Crystal & Space group & System & Theory & Remark & Result \\
\hline
substrate-free Hf$_{0.5}$Zr$_{0.5}$O$_2$ film 5 cation layers thick, cut parallel to the (211) plane of the antipolar Pbca crystal & - & clean film at a biaxial strain of +3%, Hf planes alternating with Zr planes, indexed to a 10.0 × 5.2 × 5.1 Å bulk cell & r2SCAN+rVV10 & not checked against measurements; it may have no barrier to the lower form; only metastable & mean bond length of O bound to 2 cations (at the face with the lower vacuum level) 2.00 Å; mean Bader charge of O bound to 2 cations (at the face with the lower vacuum level) -1.27 e; mean bond length of O bound to 3 cations (at the face with the lower vacuum level) 2.17 Å; mean Bader charge of O bound to 3 cations (at the face with the lower vacuum level) -1.34 e; mean bond length of O bound to 4 cations (at the face with the lower vacuum level) 2.22 Å; mean Bader charge of O bound to 4 cations (at the face with the lower vacuum level) -1.36 e \\
uncovered (0001) face of ruthenium & - & band of the symmetric Ru-F stretch of F bonded to three Ru (2 modes per cell) at the reacting site before the step WF4* → WF3* + F* (earlier: WF6 dissociates at its bond to F, then the fragment gives F to the face), cell area 1.0 nm² & PBEsol & - & mean length of the stretching bonds 2.239 Å \\
Si(110) slab with a single H atom adsorbed on every top-layer atom & - & band of the symmetric Mo-O stretch of O bonded to Mo (one mode per cell) at the reacting site after the step Si-H* + MoO2Cl2 → Si-MoO2Cl* + HCl, cell area 1.3 nm² & PBEsol & another conformer than in r2SCAN+rVV10; the product may have lower forms & harmonic wavenumber 991 cm-1 \\
alpha-quartz SiO$_2$ & P3$_2$21 & B at an interstitial site (B$_\text{i}$), net spin moment: 0 μB for charge +1, 1 μB for charge 0, metastable defect configuration for charge +1 & r²SCAN & one charge is never the lowest (negative U); this method missed its lab check & transition level above valence band (+1/0) 3.73 eV; transition level below conduction band (+1/0) 2.88 eV \\